Simulation summary

We ran r2SCAN+rVV10//rev-vdW-DF2 on MoO2Cl2 on CH3/Mo(110) at a precoverage of 3.6 CH3/nm² (lateral cell area: 1.12 nm²) (remark: the same calculation in rev-vdW-DF2 missed its lab check on clean surfaces; it may split as it lands) and found that its weakening of adsorption relative to the clean surface (positive if weaker) is 0.33 eV.